Crystal; Space group; Functional; Remark; Result; measured
GaICl4; C2; rev-vdW-DF2; -; magnetization M 0.0 μB per atom; -
Rb3Ta3O6(BO3)2; P-62m; r2SCAN, of the electrons alone, at long wavelengths; -; "RI 2.000; birefringence Δn 0.049"; -
Ga2Al4O9; P-3c1; r²SCAN; -; E_form -2.9 eV atom⁻¹; -
ScCuSi; P-62m; r²SCAN; -; "density ρ 4.90 g/cm3; formation energy ΔE_cp relative to the most competing phases -47 meV atom⁻¹; cohesive energy (E_coh) 4.89 eV atom⁻¹; N(E_F) 0.16 per eV per atom"; density = 4.85 g/cm³ (Fe2P type, X-ray density, X-ray powder diffraction)
c-boron nitride; -; r2SCAN+D4; -; static dielectric constant 7; static permittivity = 7.1 (cubic, 300 K, IR reflectivity)
Sn2SbAs; R-3m; r2SCAN with the coupling to phonons; -; r2SCAN Sommerfeld coefficient 4.75 mJ/(mol K²); -
cesium yttrium tungsten oxide (Cs2Y2W3O13); P6_3/mmc; r²SCAN; -; E_form -2.7 eV atom⁻¹; -
cesium lead fluoride (Cs3Pb2F7); Pnma; a symmetry test for piezoelectricity; -; "magnitude of the longitudinal piezoelectric coefficient d_33 along c 0.0 pC/N; largest squared coupling factor of the longitudinal thickness mode 0.0 %; maximum longitudinal piezoelectric strain coefficient 0.0 pC/N; highest longitudinal piezoelectric stress constant 0.00 C m⁻²; highest e31,f of a substrate-clamped film 0.00 C m⁻²; maximum longitudinal piezoelectric voltage coefficient 0 mV m/N"; -
BaGe2F; P4/nmm; r2SCAN+rVV10; -; "flat-surface absorptance averaged over the solar spectrum 53 %; plasmonic figure of merit −ε′/ε″ at 633 nm 0.00; R(633 nm) 34 %"; -
Li4Au2InGe; P-4m2; r2SCAN, for the best-conducting or the mean polarisation; above a zero of ε1 at 2.67 eV that is too damped to count; lowest plasmon energy for the most conductive or the average polarisation 11.75 eV; -
CuBe; Pm-3m; r²SCAN; -; E_form -0.1 eV atom⁻¹; -
Pb3O(BO3)F; Pbcm; DD-r2SCANH with spin-orbit coupling; -; DD-r²SCANH direct–fundamental gap difference E_g,dir − E_g 0.00 eV; -
Hg2UO4; P2/m; HSE06; -; computed band gap E_g 3.0 eV; -
PbSb2O6-type calcium metaantimonate; P-31m; a calculation of effective masses (r2SCAN on HSE06's structure, without spin-orbit coupling); -; "effective hole mass m_h* along the direction of smallest mass 2.58 m_e; hole effective mass in the heaviest direction 8.31 m_e; splitting between the top two valence bands at the VBM 0.49 eV; smallest splitting between the lowest and next conduction bands near the conduction band minimum 3.01 eV; minimum energy spacing between the highest and second-highest valence bands near the band edge 0.13 eV"; -
NbReSi; P-62m; PBEsol; -; "density ρ 11.60 g/cm3; N(E_F) 0.76 per eV per atom"; -
Li2Ca3N6; P63/mcm; r2SCAN+rVV10; -; E_form -0.6 eV atom⁻¹; -
sodium zirconate; C2/c; r2SCAN+rVV10; -; electron effective mass m* 1.41 m_e; -
HfZrSiI2; P3m1; r2SCAN+rVV10; -; volume 27 Å³/atom; -
Li-La-Ag compound Li2LaAg; Cmcm; r²SCAN; -; "density ρ 4.54 g/cm3; formation energy ΔE_cp relative to the most competing phases 39 meV atom⁻¹; cohesive energy (E_coh) 2.58 eV atom⁻¹; N(E_F) 0.67 per eV per atom"; -
Ge2P2Se6; R-3; r2SCAN+rVV10; -; E_form -0.2 eV atom⁻¹; -
La-Ni-Cu-Sn compound La2NiCuSn2; P-6m2; r²SCAN; -; E_form -0.6 eV atom⁻¹; -
iron gallium arsenide (FeGa3As4); P-4m2; HSE06; -; computed band gap E_g 1.4 eV; -
sodium titanium oxide (Na2TiO3); C2/c; HSE06; -; "computed minimum direct energy gap 5.13 eV; density ρ 3.59 g/cm3; formation energy ΔE_cp relative to the most competing phases 32 meV atom⁻¹"; Na2TiO3 (phase not stated): density = 3.19 g/cm³
Ba-Ni-Al compound BaNi2Al9; P6/mmm; r²SCAN; -; magnetization M 0.0 μB per atom; -